DFT results

Formula, Case, Method, Remark, Result
reduced-density amorphous InGaZnO4 (ρ = 5.53 g cm⁻³), "O atom (bonded to 1 In and 2 Ga; 3.78 Å from the defect) at interstitial H (charge -1; as a hydroxyl; nearest metals In at 2.5 Å, In at 2.7 Å, Zn at 2.7 Å, In at 2.7 Å and In at 2.9 Å)", HSE06 on r²SCAN geometries, "such values missed their lab check; a learned potential made the glass; metals trap two of the electrons, and in HSE06 such forms are almost never as stable as charge +1; includes a lasting rearrangement of the glass", ¹⁷O quadrupolar coupling constant C_Q 5.71 MHz
gas-phase fragmentation of the SiF3Br⁻ anion to SiF2Br⁻ and atomic fluorine, -, ωB97M-V//ωB97X-D3(BJ), not checked against measurements, ΔE_diss(0 K) 4.32 eV
the gas-phase dissociation Zn(allyl)Me⁻ → ZnMe + allyl⁻, -, ωB97M-V//ωB97X-D3(BJ), not checked against measurements; the ion is at best metastable, ΔE_diss(0 K) 1.67 eV
amorphous phase of Al2O3, "one Ar atom, transition state at the bottleneck of one cell, ring of 6 Al and 6 O atoms, centered 0.88 Å from the nearest atom of the unperturbed glass, shortest Ar–Al distance 2.22 Å", r²SCAN+rVV10, a learned potential made the glass; bonds of the glass change; a lower path may be missing, rigid-host harmonic ω_max of the guest 350 cm-1; 2nd highest guest harmonic frequency in the frozen-host approximation 270 cm-1
low-cristobalite SiO2(101) (single-silanol coverage: 4.9 nm⁻²), "gain peak (mostly the O-H stretch of weakly hydrogen-bonded OH bonded to Si) in the infrared difference spectrum (after less before, reacting groups only, field normal to the surface, 20 cm-1 line width) of the step Mo(CO)6 → Mo(CO)5* + CO, 1.6 nm² supercell", r²SCAN+rVV10, such values missed their lab check in r2SCAN+rVV10; the product may have lower forms, harmonic vibrational wavenumber ν̃ 3807 cm-1
fluorinated β-Ga2O3(010) with 11.6 F/nm², "ligand transfer F* + SiBr4 → Br* + SiFBr3, which hands Br to a top Ga atom (originally bonded to 3 F and 2 O), surface unit cell of 1.37 nm²", r²SCAN+rVV10, "the surface is metastable, as it has a lower form", zero-point correction to the adsorption energy before reaction 0.02 eV; ZPVE correction to ΔE_rxn (separated products relative to separated reactants) 0.01 eV
bare Ru(0001), "reaction [C4H7O]* + HfCp(NMe2)3 → NMe2* + [C4H7O]Hf(C5H5)(NMe2)2* (HfCp(NMe2)3 = (cyclopentadienyl)tris(dimethylamido)hafnium) at a full inhibitor layer of butanal (bound by butanal → C4H7O* + ½ H2; 3.8 per nm²), 1.57 nm² cell, gas at 10 Pa", transition-state theory on optB88-vdW//r²SCAN+rVV10, not checked against measurements; an unconfirmed saddle; with estimated vibrations, log10(k/s⁻¹) from the adsorbed state at 250 °C -17.1
macedonite (PbTiO3), "Zn_Pb, chemical potentials referenced to the elemental phases", rev-vdW-DF2 with HSE06 band edges, not checked against measurements, midgap formation energy 0.77 eV; q minimizing the formation energy E_f(q) at EF = Eg/2 above the VBM 0.00 e
the reactant complex of the gas-phase reaction Al(CH3CH(CH3)O)(CH3)2 + cyclo[OSiH2OSiH2OSiH2OSiH2] → Al(OSiH2OSiH2OSiH2OSiH2OCH(CH3)2)(CH3)2, singlet; second reactant: a molecular model of a siloxane ring of four Si; surface modeled: silica, PW6B95-D3(BJ)//ωB97X-D3(BJ), not checked against measurements, "enthalpy minus the summed enthalpies of the isolated reactants, all at 298 K -81.5 kJ/mol"
gaseous CoCp(N2), name: (cyclopentadienyl)(dinitrogen)cobalt, ωB97M-V//ωB97X-D3(BJ), not checked against measurements; spin-contaminated, adiabatic electron affinity (EA_a) 0.37 eV
polar orthorhombic ZrO2, Mo_Zr, r²SCAN with HSE06 band edges, less sure for a partly filled d or f shell; a charge may not be stable; the host's gap may be too narrow, charge-state transition level (2−/1−) referenced to the VBM 4.94 eV; charge-state transition level (2−/1−) under the CBM 0.55 eV; charge-state transition level (3−/2−) referenced to the VBM 5.02 eV; charge-state transition level (3−/2−) under the CBM 0.48 eV
Al self-diffusion along the coincidence interface of Al(111) with Ti-terminated TiN(111), "matched at 13:12 surface cells, rotated by 16.1°, TiN strained by -1.7% and -1.7%", r2SCAN, this method missed its lab check; an idealized interface, "v_Al migration energy, [-101] direction 0.48 eV; v_Al migration energy, [1-21] direction 0.48 eV; energy barrier for migration of aluminum self-interstitials parallel to [-101] 0.34 eV; energy barrier for migration of aluminum self-interstitials parallel to [1-21] 0.34 eV"